DFT results

Crystal  Space group  Theory  Result
NbMoCo4  #216  GGA-PBE  magnetization M 0.50 μB per atom
Cd4HgS5  #160  PET-OMat-S+D3(BJ) (machine-learned potential)  frequency of the lowest Γ-point optical mode (negative values denote imaginary frequencies) 22.44 cm-1
antiperovskite Y3TlC  -  PBEsol0  calculated largest gap near E_F 1.006 eV; calculated HOMO-LUMO energy gap ΔE_HL 1.006 eV
HfZr2W3N6  P3  GGA-PBE  enthalpy of formation -1.01 eV per atom